Calculated properties

crystal & space group & case & method & remark & EA [eV] \\
\hline
MoS$_8$W$_3$ & Pm, No. 6 & nanosheet, thickness of 2 layers & HSEsol & doubtful & 4.02 \\
Ru$_3$Sb$_2$Ti$_2$ & R3m, No. 160 & (11$\bar{2}$0) surface plane, d$_{slab}$ = 10.9 Å & HSEsol & - & 3.97 \\
vanadium oxydibromide (VOBr$_2$) & Immm, No. 71 & nanosheet, thickness of 2 layers & HISS & doubtful: this k-mesh is coarse for a metal & 6.15 \\
SSeSn & P2/m, No. 10 & nanosheet, 1-layer slab & r²SCAN+D3(BJ) & - & 5.18 \\
AlAsSZn & R3m, No. 160 & (11$\bar{2}$0) surface plane, d$_{slab}$ = 5.9 Å & PBEsol & - & 4.53 \\
stannite copper cadmium germanium selenide & - & (100) surface plane, d$_{slab}$ = 14.3 Å & PBEsol & - & 4.97 \\
Sr$_2$AgO$_2$Br & R$\bar{3}$m & (11$\bar{2}$0) surface, slab thickness = 8.0 Å & WC & - & 1.33 \\
Sc2O2ClBr & - & Se substituting for Br in a sheet, 1 in 4 & r2SCAN & doubtful & 6.40 \\
scheelite-type ScVO4 & I41/a & (001) surface, 7.9 Å film & PBEsol & - & 5.36 \\
Ba$_2$Bi$_2$O$_2$Te$_3$ & C2/m, No. 12 & (010) surface plane, d$_{slab}$ = 8.7 Å & PBEsol+D3(BJ) & - & 3.20 \\
S$_2$SeY$_2$ & Immm, No. 71 & (010) surface plane, d$_{slab}$ = 10.7 Å & HSE06 & - & 3.41 \\
CdMg$_2$S$_2$Se & Cmc2$_1$, No. 36 & (010) surface plane, d$_{slab}$ = 10.7 Å & r2SCAN & - & 3.49 \\
cadmium oxide (CdO) & - & (101)-oriented film, film thickness ~10 Å & HISS & - & 4.32 \\
ordered Rb$_{0.5}$Li$_{0.5}$Cl & P4/nmm & (100) slab, slab thickness = 4.7 Å & WC & - & 1.57 \\
LaFAt2 & R3m & sheet, 3 layers & TM & doubtful: the result may have an error that comes from the set-up or the analysis & 3.54 \\
InGaSSe & Pmn21 & (110) surface, 11.8 Å film & HSEsol & doubtful: the cells may differ in a second way, such as a distortion that only some of them made, so their differences needn't come from the stated change & 3.62 \\
Cl$_6$NaTl$_2$Y & R$\bar{3}$, No. 148 & (10$\bar{1}$0) surface plane, d$_{slab}$ = 8.7 Å & HSE06 & - & 2.34 \\
LaAt3 & - & sheet & r2SCAN & - & 3.57 \\
Cd2SeTe & P4/nmm & (100) surface, 8.3 Å film & PBEsol+D3(BJ) & - & 3.94 \\
CsH$_5$K$_4$ & C2/m, No. 12 & (010) surface plane, d$_{slab}$ = 8.1 Å & HSEsol & - & 0.71 \\
indium(III) telluride (In$_2$Te$_3$) & R$\bar{3}$c, No. 167 & (10$\bar{1}$1) surface plane, d$_{slab}$ = 9.2 Å & r2SCAN & - & 4.91 \\
double perovskite La$_2$O$_6$PtZn & - & (010) surface plane, d$_{slab}$ = 11.4 Å & HSE06 & - & 4.28 \\
BiPO4 & Cmcm & (100) surface, 7.0 Å film & r2SCAN & - & 1.92 \\
HfZr2TiO8 & Imm2 & (100) surface, 10.1 Å film & HSE06 & doubtful: a label or description may not fit the structure that was computed & 4.62 \\
CdCu$_2$S$_2$Se$_2$Si & Fmm2, No. 42 & (110) surface plane, d$_{slab}$ = 11.1 Å & HISS & - & 4.73 \\
Ga$_8$Se$_5$Te$_3$ & Cm, No. 8 & nanosheet, thickness of 2 layers & r²SCAN+rVV10 & doubtful & 4.17 \\
potassium bismuth sulfide (KBiS$_2$) & P$\bar{3}$m1, No. 164 & (11$\bar{2}$0) surface plane, d$_{slab}$ = 8.1 Å & PBEsol+D3(BJ) & - & 2.54 \\
Se$_2$Te & C2, No. 5 & nanosheet, thickness of 5 layers & SCAN+rVV10 & - & 4.16 \\
InAl3N2As2 & P3m1 & (11-20) surface, 3.6 Å film & LDA & - & 3.72 \\
RbSb & P2$_1$2$_1$2$_1$, No. 19 & (001) surface plane, d$_{slab}$ = 12.7 Å & r²SCAN+rVV10 & - & 1.21 \\
HgMgS$_3$Zn & Imm2, No. 44 & (010) surface plane, d$_{slab}$ = 6.0 Å & HSE06 & - & 3.61 \\
CdCu$_2$S$_3$SeSi & Cm, No. 8 & (010) surface plane, d$_{slab}$ = 7.7 Å & r²SCAN+D3(BJ)-ATM & - & 3.94 \\